We ran r2SCAN+U shifted to the HSE06 gap on MnSbF4 (space group I41/amd) and found that its refractive index in the long-wavelength limit is 2.16, its ε∞ is 4.68, its n(589 nm) is 2.01, its zero-frequency electronic birefringence Δn(0) is 0.007, its refractive-index anisotropy at 589 nm is 0.005 and its direct absorption onset at α = 1 μm⁻¹ is 1.50 eV.

We ran r2SCAN meta-GGA on Fe6Ti5Zr (space group Cmmm) and found that its mean Bader effective charge QB of Zr is 1.30 e, its mean Bader effective charge QB of Ti is 1.31 e and its mean Bader effective charge QB of Fe is -1.31 e.